Computed values

Compound & System & Theory & Remark & Mean ΔE$_{rxn}$ from zero up to this coverage [eV] \\
\hline
bare Al(100) following hydrogen adsorption, 9.4 × 10¹⁴ cm⁻² H added & reaction H(g) → H(surface), in-plane supercell area: 1.27 nm2 & RPBE//r²SCAN+rVV10 & r2SCAN+rVV10 missed its lab check & -2.15 \\